A Ge_Ga center in wurtzite GaN (defect charge of +1) was studied in HSE06, where its Ge self-force constant along the softest principal axis equals 27.2 eV/Å², its intermediate principal value of the onsite force-constant tensor Φii of the germanium atom equals 28.6 eV/Å² and its on-site force constant of Ge along the stiffest direction equals 28.6 eV/Å².

Within PBEsol, a Ge_As center in cubic AsB (defect charge of -1) is found to have a direction-independent on-site spring constant k of germanium of 18.2 eV/Å².